Q: What does DFT (r2SCAN) give for C5Y4 (Pbam, No. 55) (lattice parameters ordered b > a > c)?
A: The unit-cell parameter a is 6.590 Å, the b-axis lattice constant is 11.964 Å and the c is 3.673 Å.

Q: What does r²SCAN-D4//ωB97X-D3(BJ) give for the gas-phase dissociative ionization e⁻ + ZrF2(NMe2)2 → ZrF(NMe2)2 + F⁺ + 2 e⁻ (remark: not checked against measurements)?
A: The Eth (thermochemical, 0 K) is 24.17 eV.